Calculated properties

Calculations on Si (Fd-3m) (under a constant hydrostatic pressure of 4 GPa, in shear on (111) along [11-2], other stresses relaxed, stress and strain counted from the hydrostatic state) with r2SCAN yield a strain along the plane normal under 21% shear of 0.0 %, a strain along the plane normal under 24.5% shear of -0.2 %, a strain along the plane normal under 28% shear of -0.4 %, a strain along the plane normal under 31.5% shear of -0.8 %, a strain along the plane normal under 35% shear of -1.2 % and a strain along the plane normal under 38.5% shear of -1.6 %.

With r2SCAN, we obtain for Ag (Fm-3m) (in shear on (001) along [100], other stresses relaxed) a strain along the plane normal under 12.2% shear of 4.1 % and a strain along the plane normal under 14% shear of 5.4 %.

With r2SCAN, we obtain for silicon carbide (SiC) (P6_3mc) (4H structure, (11-22)[11-2-3] shear strain applied, other strain components free to relax) a strain along the plane normal under 1.4% shear of -0.1 %, a strain along the plane normal under 3.5% shear of -0.2 %, a strain along the plane normal under 7% shear of -0.4 %, a strain along the plane normal under 10.5% shear of -0.5 %, a strain along the plane normal under 14% shear of -0.4 % and a strain along the plane normal under 17.5% shear of -0.3 %.

With r2SCAN, we obtain for gold (Au) (Fm-3m) (pure shear stress on the (111) plane in the [11-2] direction) a strain along the plane normal under 1.4% shear of 0.0 %, a strain along the plane normal under 3.5% shear of 0.0 %, a strain along the plane normal under 7% shear of 0.5 %, a strain along the plane normal under 8.8% shear of 0.8 %, a strain along the plane normal under 10.5% shear of 1.1 % and a strain along the plane normal under 14% shear of 1.8 %.

Calculations on an ordered alloy with cadmium at a site fraction x = 1/8 on the aluminum sublattice of aluminum nitride (AlN) (P6_3mc) (wurtzite phase, neutral Al7CdN8 cell with P3m1 symmetry, sheared on the (10-10) plane in the [-12-10] direction, all other stresses relaxed to zero) with r2SCAN yield a strain along the plane normal under 1.4% shear of 0.0 %, a strain along the plane normal under 3.5% shear of 0.1 %, a strain along the plane normal under 7% shear of 0.5 %, a strain along the plane normal under 10.5% shear of 0.9 %, a strain along the plane normal under 14% shear of 1.5 % and a strain along the plane normal under 17.5% shear of 2.0 %.

Calculations on germanium (Ge) (Fd-3m) (pure shear stress on the (110) plane in the [001] direction) with r2SCAN yield a strain along the plane normal under 21% shear of 1.0 %, a strain along the plane normal under 24.5% shear of 1.7 %, a strain along the plane normal under 28% shear of 3.4 % and a strain along the plane normal under 31.5% shear of 5.4 %.

Calculations on silica (SiO2) (P3_121) (α-quartz structure, (01-11)[2-1-10] shear, all other stress components relaxed) with r2SCAN (remark: the indices depend on the axes' setting, which may be turned 180° about c from the usual one) yield a strain along the plane normal under 21% shear of -1.6 %, a strain along the plane normal under 24.5% shear of -1.9 %, a strain along the plane normal under 28% shear of -2.3 %, a strain along the plane normal under 29.8% shear of -2.6 %, a strain along the plane normal under 31.5% shear of -3.2 % and a strain along the plane normal under 35% shear of -4.1 %.

Calculations on tungsten (W) (Im-3m) (relaxed shear on the (112) plane in the [-1-11] direction at a fixed hydrostatic pressure of −2 GPa, stress and strain measured from equilibrium at that pressure) with r2SCAN yield a strain along the plane normal under 1.4% shear of 0.0 %, a strain along the plane normal under 3.5% shear of 0.0 %, a strain along the plane normal under 7% shear of 0.2 %, a strain along the plane normal under 10.5% shear of 0.5 %, a strain along the plane normal under 14% shear of 0.9 % and a strain along the plane normal under 17.5% shear of 1.5 %.

Calculations on aluminum (Al) (Fm-3m) (shear plane (111), shear direction [11-2], constant isotropic confining pressure 4 GPa, all other stresses relaxed, stress and strain zeroed after pressurization) with r2SCAN yield a strain along the plane normal under 1.4% shear of 0.0 %, a strain along the plane normal under 3.5% shear of 0.1 %, a strain along the plane normal under 7% shear of 0.4 %, a strain along the plane normal under 10.5% shear of 0.9 % and a strain along the plane normal under 14% shear of 1.5 %.

Calculations on molybdenum (Mo) (Im-3m) ((111) equi-biaxial tensile straining with free Poisson relaxation perpendicular to the plane) with r2SCAN (remark: past the first instability in r2SCAN) yield a through-thickness strain at 6% equibiaxial strain of -4.6 %, a through-thickness strain at 8% equibiaxial strain of -5.6 %, a through-thickness strain at 10% equibiaxial strain of -6.6 %, a through-thickness strain at 12% equibiaxial strain of -7.6 %, a through-thickness strain at 14% equibiaxial strain of -8.4 % and a through-thickness strain at 16% equibiaxial strain of -9.3 %.

Calculations on aluminum arsenide (AlAs) (F-43m) (pure shear stress on the (111) plane in the [1-10] direction) with r2SCAN yield a strain along the plane normal under 21% shear of 0.0 %, a strain along the plane normal under 24.5% shear of -0.2 %, a strain along the plane normal under 28% shear of -0.5 %, a strain along the plane normal under 31.5% shear of -0.9 %, a strain along the plane normal under 35% shear of -1.3 % and a strain along the plane normal under 38.5% shear of -1.8 %.

Calculations on Ir (Fm-3m) (in shear on (111) along [1-10], other stresses relaxed) with r2SCAN yield a strain along the plane normal under 1.4% shear of 0.0 %, a strain along the plane normal under 3.5% shear of 0.1 %, a strain along the plane normal under 7% shear of 0.4 % and a strain along the plane normal under 10.5% shear of 0.9 %.

With r2SCAN, we obtain for WSi2 (I4/mmm) (C11b structure, under a constant hydrostatic pressure of 8 GPa, in shear on (110) along [1-11], other stresses relaxed, stress and strain counted from the hydrostatic state) a strain along the plane normal under 1.4% shear of 0.0 %, a strain along the plane normal under 3.5% shear of 0.1 %, a strain along the plane normal under 7% shear of 0.4 %, a strain along the plane normal under 10.5% shear of 0.8 %, a strain along the plane normal under 14% shear of 1.4 % and a strain along the plane normal under 17.5% shear of 2.1 %.

With r2SCAN, we obtain for magnesium oxide (MgO) (Fm-3m) (pure shear stress on the (110) plane in the [1-10] direction) (remark: past the first instability in r2SCAN) a strain along the plane normal under 17.5% shear of 3.0 %, a strain along the plane normal under 21% shear of 4.1 %, a strain along the plane normal under 24.5% shear of 5.4 %, a strain along the plane normal under 28% shear of 6.7 % and a strain along the plane normal under 31.5% shear of 8.1 %.

With r2SCAN, we obtain for rhodium (Rh) (Fm-3m) (shear plane (111), shear direction [11-2], constant isotropic confining pressure 4 GPa, all other stresses relaxed, stress and strain zeroed after pressurization) a strain along the plane normal under 1.4% shear of 0.0 %, a strain along the plane normal under 3.5% shear of 0.1 %, a strain along the plane normal under 7% shear of 0.4 %, a strain along the plane normal under 10.5% shear of 0.8 %, a strain along the plane normal under 12.2% shear of 1.1 % and a strain along the plane normal under 14% shear of 1.5 %.

With r2SCAN, we obtain for an ordered alloy with Ga on 1 of 8 In sites in InP (F-43m) (neutral In7GaP8 cell of symmetry F-43m, in shear on (111) along [11-2], other stresses relaxed) a strain along the plane normal under 42% shear of -2.3 %.

Calculations on gallium nitride (GaN) (P6_3mc) (WZ, (11-20)[0001] shear loading, other σij = 0) with r2SCAN yield a strain along the plane normal under 21% shear of -2.0 %, a strain along the plane normal under 24.5% shear of -2.9 %, a strain along the plane normal under 28% shear of -3.7 % and a strain along the plane normal under 31.5% shear of -4.8 %.

With r2SCAN, we obtain for molybdenum disilicide (MoSi2) (I4/mmm) (C11b structure, equibiaxial tension in the (001) plane, out-of-plane stress relaxed) a through-thickness strain at 0.8% equibiaxial strain of -0.3 %, a through-thickness strain at 2% equibiaxial strain of -0.6 %, a through-thickness strain at 4% equibiaxial strain of -1.1 %, a through-thickness strain at 6% equibiaxial strain of -1.6 %, a through-thickness strain at 8% equibiaxial strain of -2.1 % and a through-thickness strain at 10% equibiaxial strain of -2.5 %.

Calculations on GaAs (F-43m) (in shear on (111) along [11-2], other stresses relaxed) with r2SCAN yield a strain along the plane normal under 1.4% shear of 0.0 %, a strain along the plane normal under 3.5% shear of 0.0 %, a strain along the plane normal under 7% shear of 0.1 %, a strain along the plane normal under 10.5% shear of 0.1 %, a strain along the plane normal under 14% shear of 0.2 % and a strain along the plane normal under 17.5% shear of 0.2 %.

Calculations on nickel monoaluminide (NiAl) (Pm-3m) (pure shear stress on the (123) plane in the [-1-11] direction) with r2SCAN yield a strain along the plane normal under 36.8% shear of 6.1 %, a strain along the plane normal under 38.5% shear of 6.0 %, a strain along the plane normal under 42% shear of 5.7 % and a strain along the plane normal under 45.5% shear of 5.2 %.

With r2SCAN, we obtain for silicon nitride (Si3N4) (P6_3/m) (β-Si3N4 prototype, sheared along [-12-10] on (10-10), all other stresses zero) (remark: past the peak, where the crystal may have given way) a strain along the plane normal under 27.1% shear of 1.4 %.

Calculations on niobium (Nb) (Im-3m) (pure shear stress on the (110) plane in the [1-11] direction) with r2SCAN (remark: the structure may change to another form before the highest stress) yield a strain along the plane normal under 17.5% shear of 1.0 %, a strain along the plane normal under 21% shear of 1.5 %, a strain along the plane normal under 22.8% shear of 1.8 % and a strain along the plane normal under 24.5% shear of 2.0 %.

Calculations on HfO2 (P21/c) (baddeleyite structure, axes a < b < c, β = 100°, in biaxial tension in (100), equal strains in the plane, free along its normal) with r2SCAN yield a through-thickness strain at 0.8% equibiaxial strain of -0.6 %, a through-thickness strain at 2% equibiaxial strain of -1.5 %, a through-thickness strain at 3% equibiaxial strain of -2.2 %, a through-thickness strain at 4% equibiaxial strain of -2.9 %, a through-thickness strain at 4.8% equibiaxial strain of -3.2 % and a through-thickness strain at 5% equibiaxial strain of -3.3 %.

With r2SCAN, we obtain for ZrB2 (P6/mmm) (AlB2-type structure, in shear on (0001) along [1-100], other stresses relaxed) (remark: past the first instability in r2SCAN) a strain along the plane normal under 24.5% shear of 7.4 %, a strain along the plane normal under 28% shear of 9.3 % and a strain along the plane normal under 31.5% shear of 11.5 %.

Calculations on calcium fluoride (CaF2) (Fm-3m) (fluorite structure, (001)[110] shear, other stress components relaxed) with r2SCAN yield a strain along the plane normal under 1.4% shear of 0.0 %, a strain along the plane normal under 3.5% shear of 0.0 %, a strain along the plane normal under 7% shear of 0.1 %, a strain along the plane normal under 10.5% shear of 0.2 %, a strain along the plane normal under 14% shear of 0.3 % and a strain along the plane normal under 17.5% shear of 0.5 %.

Calculations on cadmium telluride (CdTe) (F-43m) (pure shear stress on the (111) plane in the [11-2] direction) with r2SCAN yield a strain along the plane normal under 21% shear of -0.7 %, a strain along the plane normal under 24.5% shear of -1.0 %, a strain along the plane normal under 28% shear of -1.5 %, a strain along the plane normal under 31.5% shear of -1.9 %, a strain along the plane normal under 35% shear of -2.5 % and a strain along the plane normal under 38.5% shear of -2.9 %.

Calculations on alumina (Al2O3) (R-3c) (corundum prototype, shear system (0001)[1-100], all other strains free to relax) with r2SCAN yield a strain along the plane normal under 19.2% shear of 2.5 % and a strain along the plane normal under 21% shear of 3.1 %.

Calculations on ruthenium aluminide (RuAl) (Pm-3m) (pure shear stress on the (123) plane in the [11-1] direction) with r2SCAN (remark: run without spin, though a magnetic state lies lower at the highest stress; past the first instability in r2SCAN) yield a strain along the plane normal under 21% shear of 2.9 %, a strain along the plane normal under 24.5% shear of 4.4 %, a strain along the plane normal under 26% shear of 5.0 %, a strain along the plane normal under 28% shear of 6.0 % and a strain along the plane normal under 31.5% shear of 7.6 %.

Calculations on ceria (CeO2) (Fm-3m) (fluorite structure, (001)[110] shear, other stress components relaxed) with r2SCAN yield a strain along the plane normal under 1.4% shear of 0.0 %, a strain along the plane normal under 3.5% shear of 0.0 %, a strain along the plane normal under 7% shear of 0.2 %, a strain along the plane normal under 10.5% shear of 0.4 %, a strain along the plane normal under 14% shear of 0.7 % and a strain along the plane normal under 17.5% shear of 1.1 %.

With r2SCAN, we obtain for titanium nitride (TiN) (Fm-3m) (pure shear stress on the (110) plane in the [1-10] direction) (remark: past the first instability in r2SCAN) a strain along the plane normal under 14% shear of 2.7 %, a strain along the plane normal under 17.5% shear of 4.3 %, a strain along the plane normal under 21% shear of 6.1 % and a strain along the plane normal under 24.5% shear of 8.0 %.

With r2SCAN, we obtain for lithium tantalate (LiTaO3) (R3c) (LiNbO3-type phase, under pure shear stress on (0001) along [1-100]) a strain along the plane normal under 15.8% shear of 2.1 % and a strain along the plane normal under 17.5% shear of 2.6 %.

Calculations on niobium nitride (NbN) (Fm-3m) (pure shear stress on the (001) plane in the [110] direction) with r2SCAN (remark: in r2SCAN the structure is unstable, or nearly so, even before it's strained) yield a strain along the plane normal under 1.4% shear of 0.0 %, a strain along the plane normal under 3.5% shear of 0.0 %, a strain along the plane normal under 7% shear of 0.0 %, a strain along the plane normal under 10.5% shear of 0.1 %, a strain along the plane normal under 14% shear of 0.2 % and a strain along the plane normal under 15.8% shear of 0.3 %.